Calculated properties

DFT (PBEsol) gives a (100) slab of CaMgSb2 (thickness ≈ 9 Å, indexed as {100} in the underlying tetragonal cell) an ionization potential (IP) of 3.75 eV.
r²SCAN+rVV10 gives a substitutional Ga impurity at the Al site (GaAl) (2-fold site) in RhAl3 [P4_2/mnm, no. 136] (substitution level 1/24) a density of electronic states g(E) within roughly 0.4 eV on either side of the Fermi level of 0.199 states/eV per atom.
DFT (r2SCAN) predicts that the neutral Si vacancy (VSi) (site 2 of 4) in Ge5Si2 [Cm, no. 8] (supercell of 42 atoms, under germanium-rich conditions) (remark: doubtful) has an E_f of 2.98 eV.
DFT (LDA) gives BiTeS2O [P4/nmm] a density of electronic states g(E) within roughly 0.2 eV on either side of the Fermi level of 0.183 states/eV per atom.
DFT (PBEsol) predicts that CsAgPbF6 [P312] has a modulus of rigidity (Hill average) of 5.71 GPa, a modulus of elasticity (Hill average) of 15.64 GPa, an elastic tensor component C11 of 34.41 GPa and an elastic tensor component C12 of 25.89 GPa.
DFT (LDA) predicts that Li2UN2 [P-3m1, no. 164] has a magnetic moment of 0.28 μ_B/atom.
rev-vdW-DF2 gives a substitutional Ga impurity at the In site (GaIn) (site 1 of 2) in InSb [Cmcm, no. 63] (16.7% Ga-doped) a density of electronic states g(E) within roughly 0.4 eV on either side of the Fermi level of 0.416 states/eV per atom.
HISS gives a substitutional Al impurity at the Ge site (AlGe) (site 2 of 6) in Ge8S3Se3Te2 [Cm, no. 8] (substitution level 1/16) a calculated largest eigenvalue gap in the neighborhood of the Fermi level of 0.797 eV, a calculated energy gap between occupied and unoccupied states of 0.797 eV, a total magnetic moment per cell of 1 μB and a largest atomic spin magnetic moment of 0.259 μB.
DFT (r2SCAN) gives a substitutional Te impurity at the S site (TeS) (7-fold site) in Na2PtS2 [Cmc2_1, no. 36] (substitution level 1/12) a ΔE_sub of 0.90 eV.
r²SCAN+rVV10 gives alpha-Sn a density of electronic states g(E) within roughly 0.2 eV on either side of the Fermi level of 0.033 states/eV per atom.
DFT (r2SCAN) gives a Fr2Te3(110) slab [Cmc2_1, no. 36] (13.9-Å-thick slab) a specific surface energy of 0.14 J/m^2.
PET-OMat-S (machine-learned potential) gives half-Heusler ScNiSb a cell volume per atom of 18.9 Å3/atom.